At the r2SCAN level, the mercury telluride HgTe [P4/mcc] shows a mass density of 6.43 g/cc, an energy above the convex hull of competing phases of 129 meV atom⁻¹ and a cohesion energy of 1.44 eV atom⁻¹. When HgTe (F-43m) is measured, the density is 8.17 g/cm³ and the cohesive energy is 1.53 eV per atom (heats of formation).

According to PBEsol, harmonic, CsThBrCl₄ [Pnma] has a lowest Γ-point optical phonon frequency (PBEsol, negative if imaginary) of -17 cm^-1, a PBEsol maximum zone-center phonon frequency without the nonanalytic term of 290 cm^-1, a minimum phonon wavenumber over wave vectors that double the unit cell (DFT-PBEsol, negative when imaginary) of -15 cm^-1, a most negative imaginary-mode wavenumber calculated with the PBEsol functional (0 if none) of -17 cm^-1 and a maximum phonon frequency (PBEsol) of 311 cm^-1.

At the r2SCAN level, the Ce-Co-Al compound CeCo₃Al₆ [Cmcm] shows a formation energy from the elements of -0.46 eV atom⁻¹.

According to r2SCAN, ordered MnSb₀.₇₅As₀.₂₅ [P6₃/mmc] has a mass density of 6.62 g/cc, a cohesion energy of 3.18 eV atom⁻¹ and a density of states at the Fermi level of 0.409 per eV per atom.